Compound	Symmetry	Method	Result	measured
wurtzite ZnSe	P63mc	DFT-PBEsol	calculated density 5.370 g/cc; mean nearest-neighbour distance 2.437 Å; cell length a 3.973 Å; c-axis lattice parameter 6.530 Å; mean bond length between the Se site and its 4 nearest neighbours 2.438 Å	density 5.266 g/cm³ (wurtzite), a = 3.996 Å (wurtzite, 298 K)
HfTiGe2	P4/mmm	DFT-PBEsol	calculated density 8.464 g/cc; mean nearest-neighbour distance 2.630 Å; cell length a 3.723 Å; c-axis lattice parameter 5.260 Å; mean bond length between the Ge site and its 6 nearest neighbours 2.632 Å	-
Nb2Si2C3	I4/mmm, no. 139	DFT-PBEsol	calculated density 5.905 g/cc; mean nearest-neighbour distance 2.081 Å; cell length a 4.213 Å; c-axis lattice parameter 8.809 Å; mean bond length between the Si site and its 5 nearest neighbours 2.099 Å	-
cadmium selenide CdSe	P6_3/mmc, no. 194	DFT-r2SCAN	calculated density 6.805 g/cc; mean nearest-neighbour distance 2.858 Å; cell length a 4.022 Å; c-axis lattice parameter 6.667 Å; shortest Cd–X distance (X any atom) 2.858 Å	CdSe (P63mc): density 5.653 g/cm³